Al2Se3 in Pnma by r²SCAN => Al 3p PDOS per atom integrated over occupied states 1.7, Se 4p PDOS per atom integrated over occupied states 4.6, occupied Se 4p band centre relative to the VBM -2.09 eV
LaRh3BAs in Cmcm by r²SCAN => La 5d PDOS per atom integrated over occupied states 1.9, lanthanum 5d band centre (filled states only, Fermi level at zero) -2.84 eV, La 4f PDOS per atom integrated over occupied states 0.2, lanthanum 4f band centre (filled states only, Fermi level at zero) -1.91 eV, Rh 4d PDOS per atom integrated over occupied states 8.2, rhodium 4d band centre (filled states only, Fermi level at zero) -3.04 eV
Au4Sn3Bi in Cmmm by r²SCAN => Au 5d PDOS per atom integrated over occupied states 9.6, gold 5d band centre (filled states only, Fermi level at zero) -4.81 eV, Sn 5s PDOS per atom integrated over occupied states 1.7, tin 5s band centre (filled states only, Fermi level at zero) -7.00 eV, Sn 5p PDOS per atom integrated over occupied states 2.5, tin 5p band centre (filled states only, Fermi level at zero) -3.40 eV
PbBa3Cl4F4 in P4mm by r²SCAN => Cl 3p PDOS per atom integrated over occupied states 5.7, occupied Cl 3p band centre relative to the VBM -0.87 eV, F 2p PDOS per atom integrated over occupied states 5.8, occupied F 2p band centre relative to the VBM -2.43 eV
C5H8O3S2 in P21/c by r²SCAN+rVV10 => S 3p PDOS per atom integrated over occupied states 4.0, occupied S 3p band centre relative to the VBM -2.04 eV
BaPt3Ge2 in C2/m by r²SCAN => Ba 5p PDOS per atom integrated over occupied states 5.9, barium 5p band centre (filled states only, Fermi level at zero) -13.07 eV, Pt 5d PDOS per atom integrated over occupied states 9.1, platinum 5d band centre (filled states only, Fermi level at zero) -3.41 eV, Ge 4s PDOS per atom integrated over occupied states 1.6, germanium 4s band centre (filled states only, Fermi level at zero) -8.95 eV
Ga3ZnPt4Ba2 in P-4m2 by r²SCAN => Ba 5p PDOS per atom integrated over occupied states 5.9, barium 5p band centre (filled states only, Fermi level at zero) -13.32 eV, Pt 5d PDOS per atom integrated over occupied states 9.2, platinum 5d band centre (filled states only, Fermi level at zero) -3.27 eV, Zn 3d PDOS per atom integrated over occupied states 10, zinc 3d band centre (filled states only, Fermi level at zero) -7.31 eV
SrFeAs2O8 in C2/m by r²SCAN+U => Fe 3d PDOS per atom integrated over occupied states 5.6, occupied Fe 3d band centre relative to the VBM -5.69 eV, As 4s PDOS per atom integrated over occupied states 0.5, occupied As 4s band centre relative to the VBM -8.46 eV, As 4p PDOS per atom integrated over occupied states 1.2, occupied As 4p band centre relative to the VBM -4.54 eV
Pt4MgSr2Sb3 in P-4m2 by r²SCAN => Pt 5d PDOS per atom integrated over occupied states 9.3, platinum 5d band centre (filled states only, Fermi level at zero) -3.49 eV, Sb 5s PDOS per atom integrated over occupied states 1.7, antimony 5s band centre (filled states only, Fermi level at zero) -10.24 eV, Sb 5p PDOS per atom integrated over occupied states 3.8, antimony 5p band centre (filled states only, Fermi level at zero) -3.94 eV
Ba3Si23 in Pm-3n by r²SCAN => Ba 5p PDOS per atom integrated over occupied states 6.0, barium 5p band centre (filled states only, Fermi level at zero) -14.63 eV, Si 3p PDOS per atom integrated over occupied states 2.9, silicon 3p band centre (filled states only, Fermi level at zero) -4.57 eV
Cd4TeSe3 in P-43m by r²SCAN+rVV10 => Se 4p PDOS per atom integrated over occupied states 5.2, occupied Se 4p band centre relative to the VBM -2.14 eV
Ca3RhN3 in Cmcm by r²SCAN => Rh 4d PDOS per atom integrated over occupied states 7.5, rhodium 4d band centre (filled states only, Fermi level at zero) -4.05 eV, N 2p PDOS per atom integrated over occupied states 4.5, nitrogen 2p band centre (filled states only, Fermi level at zero) -3.41 eV
Hg2AsCl2 in C2/m by r²SCAN+rVV10 => Hg 5d PDOS per atom integrated over occupied states 9.9, occupied Hg 5d band centre relative to the VBM -5.81 eV, As 4s PDOS per atom integrated over occupied states 1.7, occupied As 4s band centre relative to the VBM -10.70 eV, As 4p PDOS per atom integrated over occupied states 3.8, occupied As 4p band centre relative to the VBM -2.71 eV
RbSiHSe3 in C2/m by r²SCAN+rVV10 => Rb 4p PDOS per atom integrated over occupied states 6.0, occupied Rb 4p band centre relative to the VBM -10.76 eV, Si 3p PDOS per atom integrated over occupied states 2.3, H 1s PDOS per atom integrated over occupied states 0.7, occupied H 1s band centre relative to the VBM -5.05 eV, Se 4p PDOS per atom integrated over occupied states 4.6
Mo2AsP in Imm2 by r²SCAN => P 3p PDOS per atom integrated over occupied states 3.4, phosphorus 3p band centre (filled states only, Fermi level at zero) -4.92 eV
CoFeCm2O6 in P2_1/c by r²SCAN+U => Co 3d PDOS per atom integrated over occupied states 7.1, occupied Co 3d band centre relative to the VBM -2.86 eV, Fe 3d PDOS per atom integrated over occupied states 5.7, occupied Fe 3d band centre relative to the VBM -6.01 eV, Cm 6d electron count per atom (filled states) 1.2, mean energy of filled Cm 6d states referenced to the top of the valence band -3.59 eV